DFT results

bare CoSi2(111), ending in a Si-Co-Si trilayer, Cl atom (in Cl2Sn; bonded to Sn, and to Si of the surface; one of 2 alike) of reacted SnCl4 (split into Cl2Sn (on Co and Si) and 2 × Cl (on Co and Si)), coverage 0.91 per nm²
functional: r²SCAN+rVV10
remark: other products may be lower
d_Cl-Sn: 2.77 Å
Cl–Si bond length to the surface: 2.22 Å
height h above the top non-H atom of the adsorbate-free slab: 2.1 Å